First-principles data

the reaction Ir(EtCp)(CO)2* → Ir(EtCp)(CO)* + CO* on Ir(111) precovered with 5.6 NH per nm² (lateral cell area: 1.61 nm²) was studied in harmonic transition-state theory on rev-vdW-DF2 (remark: this method missed its lab check on clean surfaces' barriers; the layer has a lower arrangement that the search missed; the barrier may be too high, as the path starts above the reactants' lowest state; the layer rearranges into a higher form than its reference, and a lower one may exist; the search may have missed a lower arrangement of the layer; may be too fast, as any rise to the separated fragments isn't counted), where its log₁₀ of the reaction probability per gas-surface collision at 300 °C, without blocking by the layer equals 0.0.
H elimination from Mo((CH3)3CN)2(N(CH3)2)2* to Mo((CH3)3CN)2(CH3NCH2)(N(CH3)2)* + H* on the Mo(110) slab precovered by 4.6 CO species per nm² (lateral cell area: 1.75 nm²) was studied in harmonic transition-state theory on optB88-vdW//rev-vdW-DF2 (remark: the same calculation in rev-vdW-DF2 missed its lab check on clean surfaces' barriers; any barrier to entering the layer is left out; may be too fast, as any rise to the separated fragments isn't counted), where its log₁₀ of the reaction probability per gas-surface collision at 300 °C, without blocking by the layer equals 0.0.
Within harmonic transition-state theory on optB88-vdW//rev-vdW-DF2, the surface reaction MoCl5* → MoCl4* + Cl* on silicon-terminated tetragonal MoSi2(112) precovered with 6.5 CH3/nm² (lateral cell area: 1.24 nm²) (remark: the same calculation in rev-vdW-DF2 missed its lab check on clean surfaces' barriers; the layer has a lower arrangement that the search missed; the surface itself rearranges; may include a further rebuilding of the surface; any barrier to entering the layer is left out; may be too fast, as any rise to the separated fragments isn't counted) is found to have a log₁₀ of the reaction probability per gas-surface collision at 300 °C, without blocking by the layer of 0.0.
Within harmonic transition-state theory on r²SCAN+rVV10//rev-vdW-DF2, N2H4* → NH2NH* + H* on Ru(0001) at a MeCp precoverage of 1.9 nm⁻² (lateral cell area: 1.59 nm²) (remark: the same calculation in rev-vdW-DF2 missed its lab check on clean surfaces' barriers; any barrier to entering the layer is left out) is found to have a log₁₀ of the reaction probability per gas-surface collision at 300 °C, without blocking by the layer of 0.0.